Computed values

With HSE12, we obtain for V2GaC MAX phase (+2% biaxial strain in the (0001) plane, other dimensions held) a density of states within about 0.2 eV of the Fermi level of 0.387 states/eV per atom, an energy relative to the unstrained cell of 13.62 meV/atom and a mean in-plane stress, positive in tension of 8.713 GPa.
Calculations on Ti8AgPdZn2 (I4/mmm, no. 139) (+1% uniaxial strain along [001], other dimensions held) with DFT (r2SCAN) yield a mean distance to the nearest neighbour of 2.786 Å, a shortest distance from Ag to its first shell of neighbours of 2.840 Å and a longest distance from Ag to its first shell of neighbours of 2.993 Å.
Calculations on Cu2Au2In3Sn (Pmm2, no. 25) with PET-OMat-S (machine-learned potential) yield a lowest optical phonon at the zone centre (negative if imaginary) of 13.81 cm⁻¹.
With DFT (r2SCAN), we obtain for NbW2Mo4 (C2/m, no. 12) (-1.6% uniaxial strain along [001]) a density of states within about 0.2 eV of the Fermi level of 0.447 states/eV per atom and a uniaxial stress, positive in tension of -5.088 GPa.